DFT results

compound; space group; case; method; remark; surface energy σ [J/m2]
tetragonal Rh2In2Sn(101) surface; P4/mbm; slab thickness = 11.4 Å; optPBE-vdW; doubtful: it includes the strain energy of another functional's geometry; 1.03